First-principles data

| Compound | Symmetry | Method | Result |
|---|---|---|---|
| tetragonal Y₂Ni₂Ag | P4/mbm, #127 | r2SCAN | electrons per atom (filled shells, Y 4d) 2.2; band centre from the Fermi level (filled shells, Y 4d) -2.24 eV; electrons per atom (filled shells, Ni 3d) 8.9; band centre from the Fermi level (filled shells, Ni 3d) -1.81 eV; electrons per atom (filled shells, Ag 4d) 9.8; band centre from the Fermi level (filled shells, Ag 4d) -5.06 eV |
| IrPdBi6 | R-3 | r²SCAN+rVV10 | electrons per atom (filled shells, Ir 5d) 8.2; band centre from the Fermi level (filled shells, Ir 5d) -2.60 eV; electrons per atom (filled shells, Pd 4d) 9.3; band centre from the Fermi level (filled shells, Pd 4d) -3.23 eV; electrons per atom (filled shells, Bi 6s) 1.9; band centre from the Fermi level (filled shells, Bi 6s) -10.90 eV |
| orthorhombic Sr₂V₂O₇ | Cmc2₁, #36 | r2SCAN | electrons per atom (filled shells, V 3d) 2.9; band centre from the valence band top (filled shells, V 3d) -4.22 eV; electrons per atom (filled shells, O 2p) 4.9; band centre from the valence band top (filled shells, O 2p) -2.94 eV |
| monoclinic Sr(IO₃)₂·H₂O | C2/c, #15 | r2SCAN | electrons per atom (filled shells, H 1s) 0.4; band centre from the valence band top (filled shells, H 1s) -6.52 eV; electrons per atom (filled shells, I 5p) 2.3; band centre from the valence band top (filled shells, I 5p) -4.73 eV; electrons per atom (filled shells, O 2p) 5.0; band centre from the valence band top (filled shells, O 2p) -2.08 eV |
| monoclinic Pt₃GeSi₂ | P2₁/m, #11 | r2SCAN | electrons per atom (filled shells, Si 3p) 2.7; band centre from the Fermi level (filled shells, Si 3p) -4.93 eV |
| CaAgBiCl6 | P-31c | r²SCAN+rVV10 | electrons per atom (filled shells, Ag 4d) 9.9; band centre from the valence band top (filled shells, Ag 4d) -1.44 eV; electrons per atom (filled shells, Bi 6s) 2.0; band centre from the valence band top (filled shells, Bi 6s) -9.38 eV; electrons per atom (filled shells, Bi 6p) 1.8; electrons per atom (filled shells, Cl 3p) 5.6 |
| orthorhombic CaAg₃Al₅ | Cmcm, #63 | r2SCAN | electrons per atom (filled shells, Ag 4d) 9.7; band centre from the Fermi level (filled shells, Ag 4d) -5.98 eV; electrons per atom (filled shells, Al 3p) 2.5; band centre from the Fermi level (filled shells, Al 3p) -3.49 eV |
| hexagonal Ti₁₀Ge₃As₃ | P6̄2m, #189 | r2SCAN | electrons per atom (filled shells, Ti 3d) 3.0; band centre from the Fermi level (filled shells, Ti 3d) -1.86 eV; electrons per atom (filled shells, Ge 4s) 1.4; band centre from the Fermi level (filled shells, Ge 4s) -9.45 eV; electrons per atom (filled shells, Ge 4p) 3.2; band centre from the Fermi level (filled shells, Ge 4p) -3.32 eV |
| monoclinic ZnGeN₂ | P2₁/c, #14 | r2SCAN | electrons per atom (filled shells, N 2p) 4.5; band centre from the valence band top (filled shells, N 2p) -3.15 eV |
| Sr7Y6SF30 | R-3 | r2SCAN | electrons per atom (filled shells, Y 4d) 1.0; band centre from the valence band top (filled shells, Y 4d) -4.66 eV; electrons per atom (filled shells, S 3p) 4.9; band centre from the valence band top (filled shells, S 3p) -0.09 eV; electrons per atom (filled shells, F 2p) 5.7; band centre from the valence band top (filled shells, F 2p) -3.97 eV |
| trigonal Cs₃Cm(PO₄)₂ | P3̄m1, #164 | r2SCAN | electrons per atom (filled shells, P 3p) 1.1; band centre from the valence band top (filled shells, P 3p) -5.08 eV; electrons per atom (filled shells, O 2p) 5.0; band centre from the valence band top (filled shells, O 2p) -2.76 eV |
| Y4CuSn8 | Pmm2 | r2SCAN | electrons per atom (filled shells, Sn 5p) 2.8; band centre from the Fermi level (filled shells, Sn 5p) -2.75 eV |
| CsAu2F7 | C2/c | r2SCAN | electrons per atom (filled shells, Cs 5p) 6.0; band centre from the valence band top (filled shells, Cs 5p) -4.57 eV; electrons per atom (filled shells, Au 5d) 8.6; band centre from the valence band top (filled shells, Au 5d) -2.77 eV; electrons per atom (filled shells, F 2p) 5.6; band centre from the valence band top (filled shells, F 2p) -2.78 eV |
| monoclinic V₂Pd₈In | C2/m, #12 | r2SCAN | electrons per atom (filled shells, V 3d) 3.7; band centre from the Fermi level (filled shells, V 3d) -1.85 eV; electrons per atom (filled shells, Pd 4d) 9.3; band centre from the Fermi level (filled shells, Pd 4d) -3.03 eV; electrons per atom (filled shells, In 5s) 1.1; band centre from the Fermi level (filled shells, In 5s) -6.28 eV |
| tetragonal TaMnRuAl | P4mm, #99 | r2SCAN | electrons per atom (filled shells, Al 3p) 2.3; band centre from the Fermi level (filled shells, Al 3p) -3.76 eV |
| tetragonal CaCu₅In | I4̄m2, #119 | r2SCAN | electrons per atom (filled shells, Cu 3d) 9.8; band centre from the Fermi level (filled shells, Cu 3d) -3.02 eV; electrons per atom (filled shells, In 5s) 1.4; band centre from the Fermi level (filled shells, In 5s) -6.50 eV; electrons per atom (filled shells, In 5p) 3.0; band centre from the Fermi level (filled shells, In 5p) -3.44 eV |